First-principles data

Within HSE06 on r2SCAN geometries, an O atom (neighbours Ga at 1.84 Å (which has 4 O), Zn at 1.91 Å (3 O), Zn at 1.92 Å (4 O); 3.41 Å from the defect) at an O vacancy (charge +2; the missing O was bonded to 1 Ga and 3 Zn; nearest metals Zn at 2.3 Å, Zn at 2.8 Å, Zn at 3.3 Å, Zn at 3.3 Å and Zn at 3.6 Å) in amorphous gallium-zinc oxide (1:2 Ga:Zn) (remark: such values missed their lab check; a learned potential made the glass; includes a lasting rearrangement of the glass) is found to have a ¹⁷O quadrupole coupling constant (C_Q) of 5.34 MHz and an electric field gradient asymmetry parameter of 0.32. Within HSE06 ΔSCF on r2SCAN+rVV10 geometries, a Cl atom (in Cl5Si2; bonded to Si; Cl-Si 2.08 Å) of reacted Si2Cl6 (split into Cl5Si2 (on Ge) and Cl (on Ge)) on clean Ge(100)-p(2×2) surface with asymmetric dimers (coverage 0.78 per nm²) (remark: not checked against measurements; other products may be lower) is found to have a ΔBE(Cl 2p3/2) vs. Cl bonded to Si in Si$_{2}$Cl$_{6}$(g) of -1.57 eV. Within HSE06, the $\mathrm{V_{O}}$-$\mathrm{N_{O}}$ complex in bixbyite In$_{2}$O$_{3}$ (net spin 0 μB at charge +3 and 1 μB at charge +2, in a metastable form at charge +2) (remark: one charge is never the lowest (negative U); the pair isn't bound at some charges; depends on the cell's size; the host also self-traps holes; such energies were too low in their lab check) is found to have an E$_{em}$^vert (h⁺ capture, initial q = +2) of 2.06 eV. the aqueous cleavage of the Si-O bond of Si(OH)3-OSO2OH (a cluster model of SiO2 in sulfuric acid) by OH⁻ with N(CH3)4⁺ (3 further explicit waters, etchant at 1 mol/L, its parts already together, associative path) was studied in LC-ωPBE-D3(BJ)/SMD//B3LYP-D4 (remark: this method missed its lab check; no saddle was found, so a constrained structure stands in for it), where its Gibbs free energy ΔG at 25 °C of the second transition state, in which the Si–O bond breaks and H is transferred, referenced to infinitely separated reactants equals -98.0 kJ/mol. Within r2SCAN+rVV10, the reaction O(surface) + H2S(g) → S(surface) + H2O(g) on initially bare α-Al2O3(0001), after replacing 2.9 O per nm² by S (1.37 nm² cell) (remark: not checked against measurements; a rebuilt layer, which a real surface needn't reach) is found to have an average ΔE of reaction over the coverage range from zero to the present coverage of 0.72 eV and an average reaction energy from 0.7 per nm² to this coverage of 0.36 eV. Iron impurity atoms dissolved in RhSi (space group Pnma, no. 62) (rich limits set by the pure elements or spontaneous vacancies, ignoring other compounds) was studied in r²SCAN (remark: not checked against measurements), where its equilibrium E$_{a}$ for interstitial diffusion from the ground-state site, Rh-rich equals 2.73 eV and its equilibrium E$_{a}$ for interstitial diffusion from the ground-state site, Si-rich equals 3.88 eV. The $\mathrm{Te_{Si}}$-$\mathrm{Bi_{Si}}$ complex in diamond cubic Si (space group Fd-3m, no. 227) (in its lowest form at each charge) was studied in HSE06, where its hydrostatic strain-induced shift in formation energy for charge state q = 0 at ΔV/V = -1.5% equals 226 meV, its hydrostatic strain-induced shift in formation energy for charge state q = 0 at ΔV/V = +1.5% equals -224 meV, its change in defect formation energy at -2% biaxial strain in the (001) plane, most favorable orientation, charge state 0 equals 311 meV, its formation enthalpy change of the defect in charge state 0 with uniaxial loading along [110] to -1% strain, preferred orientation equals 63 meV and its formation enthalpy change of the defect in charge state 0 with uniaxial loading along [110] to +1% strain, preferred orientation equals -113 meV. The reaction Ga(CH3)3(g) + NH2* → NH(Ga(CH3)2)* + CH4(g) (exchange with a surface group; the two bonds swap partners) at a surface Ga atom on otherwise adsorbate-free GaN(10-10) surface (a neighbouring N bears H, 1.32 nm² cell) was studied in RPBE//r2SCAN+rVV10 (remark: not checked against measurements; a higher saddle may lie on the way; the saddle covers only a later part of the step), where its E$_{act}$, measured from the start of the reaction coordinate equals 1.52 eV and its E$_{TS}$ − E(separated reactants) equals 0.05 eV. Sr-substituted polar orthorhombic Hf$_{0.5}$Zr$_{0.5}$O$_{2}$ with Sr on 6.25% of cation sites and 3.12% of the O sites vacant to compensate it (clamped to the polar phase's (111) plane at -2% biaxial strain, in its own lowest orientation, one quasi-random Hf15Zr15Sr2O62 cell) was studied in r2SCAN+rVV10, where its ECN of Sr equals 6.5, its mean bond length around Sr equals 2.449 angstrom, its ECN of Hf equals 6.6, its mean bond length around Hf equals 2.113 angstrom, its ECN of Zr equals 6.4 and its mean bond length around Zr equals 2.124 angstrom. Within DD-r2SCAN, the $\mathrm{Cu_{Ti}}$ defect in antiferrodistortive TiSrO$_{3}$ (net spin 0 μB at charge +1 and 1 μB at charge 0) (remark: a lower electronic state was found; depends on the cell's size; may include a distortion of the host itself; such values missed their lab check) is found to have a vertical emission energy for recombination of a conduction band electron with the defect in charge state +1 of 1.56 eV and an optical ionization energy (vertical) for hole detrapping from charge +1 of 2.20 eV. Within DD-r2SCAN, the $\mathrm{V_{Ga}}$-$\mathrm{Zr_{Ga}}$ complex in beta-Ga$_{2}$O$_{3}$ (space group C2/m, no. 12) (in its lowest form at each charge) (remark: not checked against measurements) is found to have a V$_{rel}$ (q = -2, E$_{F}$ = VBM) of 9.4 Å³, a charge-state -2 relaxation volume, Fermi level pinned to the conduction band edge of -5.0 Å³, a dΔE_f/dε for (001) in-plane biaxial strain (positive in tension), q = -2, ε$_{F}$ = 0 at the VBM of -90 meV/% and a dE_f/dε (uniaxial stress ∥ [100], tensile ε > 0, q = -2, E$_{F}$ = E$_{VBM}$) of -92 meV/%. The reaction As-Se + H2 → As-H + H-Se of one molecule with one As-Se bond in glassy As$_{2}$Se$_{3}$ (at one 2.46 Å bond picked as typical, with the attacked As bonded to 3 Se, and the leaving Se to 1 Se and 1 As at an angle of 108° to the bond) was studied in rev-vdW-DF2 on r2SCAN+rVV10 geometries (remark: the same calculation in r2SCAN+rVV10 missed its lab check on reaction energies; a learned potential made the glass), where its reaction energy relative to the gas-phase molecule and the pristine glass (negative = exothermic) equals 0.47 eV. Within r2SCAN ΔSCF, the $\mathrm{Si_{Zn}}$-$\mathrm{Ag_{Zn}}$ complex in wurtzite ZnO (space group P6$_{3}$mc, no. 186) (charge +1, atom: Si with 4 O at 1.63 to 1.67 Å, part of the defect) (remark: such values missed their lab check; the frozen core may make Si's shifts 10 to 20% too large) is found to have a Si 2p core-level shift with respect to Si_Zn in the +2 charge state of -0.49 eV, an initial-state term of ΔE$_{B}$(Si 2p) (reference: Si on the Zn site, defect charge +2) of -0.49 eV and a Si 2p XPS shift due to final-state effects (referenced to silicon substituting for zinc in the +2 charge state) of 0.00 eV. An N atom (in C11H22HfN3; bonded to 2 C and Hf, and to Ru of the surface) of reacted HfCp(NMe2)3 (split into C11H22HfN3 (on Al and Ru) and H (on Ru)) on pristine RuAl(110) (coverage 1.00 per nm²) was studied in RPBE ΔSCF on r2SCAN+rVV10 geometries (remark: not checked against measurements; other products may be lower), where its core-level N 1s binding-energy shift (relative to N bonded to 2 C and Hf in gaseous HfCp(NMe2)3, a mean over 3 such atoms, after adding the adsorbate-free surface's work function) equals 0.06 eV. Within GGA-PBEsol, the band of the Si-O stretch of O bonded to Hf and Si (one mode per cell) at the reacting site after the step O-H* + Hf(NMe2)4 → O-Hf(NMe2)3* + HNMe2 on (0001) surface of β-Si$_{3}$N$_{4}$ bearing 6.0 OH and 6.0 NH per square nanometer (1.5 nm² cell) (remark: not checked against measurements; the product may have lower forms; rough, from few k-points) is found to have an I$_{IR}$ per cell (in-plane, x + y) of 73 km/mol. gaseous P(NEt2)2(OH) (name: bis(diethylamino)(hydroxy)phosphine) was studied in ωB97M-V without VV10//ωB97X-D3(BJ) (remark: not checked against measurements), where its rotationally averaged electronic polarisability in the static limit equals 22.0 Å³. Within LDA, a parallel bilayer of CdI2-type ZnBr2 on GaSe in AbbA BcA stacking (sites lettered from the bottom, anions in capitals, strained to a common lattice) (remark: not checked against measurements) is found to have a distance from the top atomic plane of the lower layer to the bottom atomic plane of the upper layer of 3.146 angstrom, a potential step (top vacuum minus bottom vacuum) of 77.8 mV, a rigid-layer shear mode frequency of 13.7 cm-1 and an interlayer breathing mode frequency in the rigid-layer approximation of 26.9 cm-1. The band of the C-N stretch of NH bonded to C and Si (mixed with the rock of CH3 bonded to C; Si-N stretch of NH bonded to C and Si; one mode per cell) at the reacting site before the step O-SiH2(NHtBu)* + H2O → O-SiH2(OH)* + tBuNH2 (earlier: SiH2(NHtBu)2 binds at O-H and loses NHtBu as tBuNH2) on amorphous InGaZnO4 with 6.9 OH per nm² (1.2 nm² cell) was studied in GGA-PBEsol (remark: one small patch, and a learned potential made the glass), where its bond length averaged over the stretching bonds equals 1.483 angstrom. A C atom (bonded to N and 2 C; one of 2 alike) of intact adsorbed benzotriazole on TaN(100) (cubic, clean, distorted) (coverage 0.65 per nm²) was studied in r2SCAN ΔSCF on r2SCAN+rVV10 geometries (remark: not checked against measurements; the thin slab distorts; the surface is metastable, as it has a lower form; the slab is probably too thin, so it may be 0.4 eV off), where its core-level C 1s binding-energy shift (relative to C bonded to N and 2 C in gaseous benzotriazole, a mean over 2 such atoms, after adding the adsorbate-free surface's work function) equals -2.35 eV, its initial-state part of the C 1s shift (relative to C bonded to N and 2 C in gaseous benzotriazole, a mean over 2 such atoms, after adding the adsorbate-free surface's work function) equals 0.00 eV and its final-state (screening) part of the C 1s shift (relative to C bonded to N and 2 C in gaseous benzotriazole, a mean over 2 such atoms, after adding the adsorbate-free surface's work function) equals -2.35 eV. Within binary-encounter-Bethe (BEB) theory on Hartree-Fock orbitals with an ωB97M-V threshold, gaseous MgCl(OEt) (name: chloro(ethoxo)magnesium) (remark: this method missed its lab check) is found to have a maximum total ionisation cross section by electron impact of 13.0 Å². Within rev-vdW-DF2, CoCl$_{2}$ adsorbed on (100)-oriented, Co/Si-terminated CoSi after prior adsorption of 8.5 Cl atoms per nm² (1.17 nm² cell) (remark: the surface itself rearranges; the layer rearranges into a higher form than its reference, and a lower one may exist; an adsorbed state may be short-lived) is found to have a d(Co_ads–Si_surf), shortest of 2.29 angstrom, a shortest cobalt-cobalt bond from adsorbate to surface of 2.57 angstrom, a d(Cl_ads–Co_surf), shortest of 2.17 angstrom and a maximum Co–Cl bond distance in the adsorbate of 2.21 angstrom. Within optB86b-vdW on r2SCAN geometries, the $\mathrm{Au_{Nb}}$ defect in Nb$_{4}$N$_{3}$ (space group I4/mmm, no. 139) (the lowest of the inequivalent sites, rich limits set by the pure elements or spontaneous vacancies, ignoring other compounds) (remark: not checked against measurements) is found to have a solution energy of Au under Nb-rich conditions, relative to bulk Au of 3.70 eV and a solution energy of Au under N-rich conditions, relative to bulk Au of 1.69 eV. the activated complex in the gas-phase protolytic reaction between Mo(CH$_{3}$O)$_{2}$F$_{4}$ and CH$_{3}$OH that yields Mo(CH$_{3}$O)$_{3}$F$_{3}$ and HF (singlet path) was studied in ωB97X-D3(BJ), where its bond-forming H···F distance equals 1.11 angstrom and its Mayer bond order of the forming H-F bond equals 0.55. The $\mathrm{Nb_{Mg}}$ defect in MgO (space group Fm-3m, no. 225) (net spin 2 μB at charge +1 and 3 μB at charge 0) was studied in DD-r2SCAN + one-dimensional multiphonon theory with HSE06 coupling (remark: the carrier changes its orbital on the way; other routes probably dominate; such values missed their lab check badly, and real capture can be far faster), where its electron trapping cross-section at 300 K, direct multiphonon mechanism, trap charge +1 before capture equals 9.2e-23 cm². Within HSE06 on r2SCAN geometries, a Ga atom (bonded to 5 O; to 4 O without the defect; 2.53 Å from the defect) at interstitial H (charge -1; as a hydroxyl; nearest metals Ga at 2.5 Å, Zn at 2.6 Å, Ga at 2.7 Å, Zn at 2.8 Å and Ga at 3.0 Å) in amorphous gallium-zinc oxide (5:1 Ga:Zn) (remark: such values missed their lab check; a learned potential made the glass; metals trap two of the electrons) is found to have a ⁷¹Ga quadrupolar coupling constant C_Q of 12.0 MHz. Within r²SCAN, an added hydrogen atom in amorphous Ta$_{4}$N (in one cell, at the highest saddle of the easiest endless path, with nearby atoms Ta 1.83, Ta 1.92, Ta 1.95 Å away) (remark: a learned potential made the glass) is found to have a net Bader charge of the hydrogen atom of -0.60 e, an estimated hydrogen partial volume v_H of 2.1 Å³ and a max. host atom displacement (Ta moves most) of 0.22 angstrom. Within HSE06 on r2SCAN+rVV10 geometries, tetragonal P42/nmc HfO$_{2}$ with Lu substituting 6.25% of the cation sites and charge-compensating vacancies on 1.56% of the O sites (clamped to the polar phase's (111) plane at -2% biaxial strain, in its own lowest orientation, one quasi-random Hf30Lu2O63 cell) (remark: not checked against measurements; the tetragonal cell is distorted, and is tetragonal only on average) is found to have a theoretical energy gap (counting any defect levels) of 5.94 eV. (CH3)2NNH2 adsorbed on Rh(111) precovered with 3.0 PF3 per nm² (1.01 nm² cell) was studied in rev-vdW-DF2, where its Bader net charge Q$_{ads}$ equals 0.35 e, its ΔΦ$_{ads}$ equals -1.08 eV and its ω$_{max}$ of the adsorbate (harmonic) equals 3369 cm-1. The $\mathrm{Ar_{i}}$ defect in ζ-Nb$_{2}$O$_{5}$ (in the growth that favours it most, with chemical potentials relative to the elements of 0 eV for Ar) was studied in r2SCAN with HSE06 band edges (remark: a lower state may be missing; not checked against measurements), where its defect formation energy ΔH$_{D}$,q (q = +4, E$_{F}$ = E$_{V}$) equals -1.42 eV, its defect formation energy ΔH$_{D}$,q (q = +1, E$_{F}$ = E$_{V}$) equals 3.29 eV, its defect formation energy ΔH$_{D}$,q (q = 0, E$_{F}$ = E$_{V}$) equals 4.77 eV and its E$_{form}$ (E$_{F}$ at midgap) equals 4.77 eV. Within r2SCAN on HSE06 geometries, the $\mathrm{Ta_{Hf}}$-$\mathrm{Lu_{Hf}}$ complex in monoclinic HfO$_{2}$ (charge +1, spin 1/2, about C1 symmetry, nucleus: O with 2 Hf at 2.14 to 2.16 Å and 1 Lu at 2.33 Å, with the most spin) is found to have a nuclear quadrupole coupling constant of ¹⁷O of -11.3 MHz and a Voronoi spin population of the atom of 0.644 electrons. Within transition-state theory with Eckart tunneling on r2SCAN-D4//ωB97X-D3(BJ), the gas-phase reaction Nb(OH)₂Cl₃ + H₂O → Nb(OH)₃Cl₂ + HCl (remark: the same calculation in ωB97M-V missed its lab check on rates) is found to have a common logarithm of the high-pressure limiting rate coefficient in cm³ molecule⁻¹ s⁻¹ at 100 °C of -13.2, a common logarithm of the high-pressure limiting rate coefficient in cm³ molecule⁻¹ s⁻¹ at 200 °C of -13.1, a common logarithm of the high-pressure limiting rate coefficient in cm³ molecule⁻¹ s⁻¹ at 300 °C of -13.1 and a common logarithm of the high-pressure limiting rate coefficient in cm³ molecule⁻¹ s⁻¹ at 400 °C of -13.0. Within DD-RSH-CAM, the $\mathrm{Si_{O}}$ defect in ordered Mg$_{0.5}$Zn$_{0.5}$O (space group Pmc2$_{1}$, no. 26) (an ordered alloy, on the 2a site with 2 Mg + 2 Zn neighbours at a mean 1.98 Å) (remark: the host's gap may be too wide) is found to have a (4+/5+) defect level above the top of the valence band of 2.77 eV, a (4+/5+) defect level below the bottom of the conduction band of 2.96 eV, a (3+/4+) defect level above the top of the valence band of 3.93 eV, a (3+/4+) defect level below the bottom of the conduction band of 1.80 eV, a (2+/3+) defect level above the top of the valence band of 4.41 eV and a (2+/3+) defect level below the bottom of the conduction band of 1.32 eV.